First-principles data

4H-SiC (space group P63mc), Hf on Si's site, 4H polytype, quasi-cubic (k) Si site, neutral by HSE06 (partly with r²SCAN force constants) + T-matrix (remark: not checked against measurements; from a small supercell, whose images affect the defect strongly) → phonon frequency at the scattering resonance 3.2 THz